Calculated properties

We ran DFT (PBEsol) on a nanosheet of InGa2TeSe2 (remark: doubtful) and found that its CBM depth below vacuum is 3.98 eV.